First-principles data

Pb$_2$SeTe(11$\bar{2}$0) slab in R$\bar{3}$m, 9.0 Å thick layer by LDA → electron affinity χ 3.88 eV
InGaPAs(010) slab in Pm, 18.3 Å thick layer by PBEsol → electron affinity χ 4.11 eV
Ge$_3$N$_4$ (germanium(IV) nitride), (0001) slab, around 8 Å in thickness by PBE+D3 → electron affinity χ 5.13 eV
CdHgSSe in R3m, (11-20) surface, 6.4 Å film by HSE03 → electron affinity χ 4.25 eV